Simulation summary

compound & symmetry & functional & result \\
\hline
Na2Tl2OsO6 & C2/m & r2SCAN+SOC & SOC-induced valence-band spin splitting 0.00 meV; linear spin-splitting coefficient for holes 0.00 eV Å; CB spin splitting 0.00 meV; spin-splitting coefficient α_CB 0.00 eV Å \\
CuPO4 & Cc & r2SCAN+SOC & SOC-induced valence-band spin splitting 11 meV; linear spin-splitting coefficient for holes 0.07 eV Å; CB spin splitting 0.00 meV \\
Cu2CdCl4 & P-42m, #111 & r2SCAN+SOC & SOC-induced valence-band spin splitting 9 meV; linear spin-splitting coefficient for holes 0.13 eV Å; CB spin splitting 0.00 meV \\
Na2GeSe3 & P2_1/c, #14 & r2SCAN+SOC & SOC-induced valence-band spin splitting 0.00 meV; linear spin-splitting coefficient for holes 0.00 eV Å; CB spin splitting 0.00 meV; spin-splitting coefficient α_CB 0.00 eV Å \\
RbLiY2O4 & Cmcm, #63 & r2SCAN+SOC & SOC-induced valence-band spin splitting 0.00 meV; linear spin-splitting coefficient for holes 0.00 eV Å; CB spin splitting 0.00 meV; spin-splitting coefficient α_CB 0.00 eV Å \\
Ba3In2TeO9 & Immm & r2SCAN+SOC & SOC-induced valence-band spin splitting 0.00 meV; linear spin-splitting coefficient for holes 0.00 eV Å; CB spin splitting 0.00 meV; spin-splitting coefficient α_CB 0.00 eV Å \\
Al2S3 & R-3c, #167 & r2SCAN+SOC & SOC-induced valence-band spin splitting 0.00 meV; linear spin-splitting coefficient for holes 0.00 eV Å; CB spin splitting 0.00 meV; spin-splitting coefficient α_CB 0.00 eV Å \\
TlCu3S2 & C2/m, #12 & r2SCAN+SOC & SOC-induced valence-band spin splitting 0.00 meV; linear spin-splitting coefficient for holes 0.00 eV Å; CB spin splitting 0.00 meV; spin-splitting coefficient α_CB 0.00 eV Å \\